Simulation summary

HCl adsorbed on bare rutile-phase GeO2(110), coverage 0.93 per nm², reacted: split into Cl (on Ge) and H (on O), 1 Cl-H bond opened by r²SCAN+rVV10 => min. d(Cl–Ge), adsorbate Cl to surface Ge 2.23 angstrom, min. d(H–O), adsorbate H to surface O 0.98 angstrom, shortest H-bond distance r(H···Cl), surface O-H donor 2.22 angstrom